{"compound": "Zr₇HfTi", "space_group": "P-6m2", "method": "DFT-PBEsol", "E_form [eV per atom]": 0.0}
{"compound": "Sc6Sb5Se", "space_group": "C2/m", "method": "DFT-PBEsol", "E_form [eV per atom]": -1.1}
{"compound": "ordered Mg₀.₅Cd₀.₅Se", "space_group": "Cm", "system": "(0 1 0) surface, film thickness 6.4 Å", "method": "DFT-HSE06", "average nearest-neighbour interatomic distance [Å]": 2.551, "film thickness measured between the outermost atomic centers [Å]": 4.614, "min. internuclear distance [Å]": 2.499}
{"compound": "WReNb₂Se₈", "space_group": "Cm", "method": "r2SCAN+D3(BJ)", "E_form [eV per atom]": -0.8}
{"compound": "stannite-type MnCu₂GeSe₄", "method": "DFT (LDA)", "electronic DOS in a window of about ±0.4 eV centered on the Fermi energy [states/eV per atom]": 0.222, "spin polarization P close to the Fermi level [%]": 12.82, "maximum atom-resolved spin moment [μ_B]": 4.426}
{"compound": "Ga₃CuIr₄", "space_group": "I4/mmm", "system": "(1 0 0) surface, film thickness 8.5 Å", "method": "DFT-HSE06", "remark": "doubtful: it includes the strain energy of another functional's geometry", "specific surface energy [J m-2]": 2.0}
{"compound": "alpha-Ti", "space_group": "P6₃/mmc", "system": "substitutional La impurity (LaTi), substitution level 1/36", "method": "DFT-r2SCAN", "lattice constant a [Å]": 2.954, "c [Å]": 4.678, "mean dopant-site bond length (CN = 12) [Å]": 3.026, "per-atom volume change ΔV/V_0 [%]": 2.134}
{"compound": "MgAgSn", "space_group": "F-43m", "system": "(110) surface, 18.2 Å film", "method": "DFT-PBEsol", "electron work function [eV]": 4.3}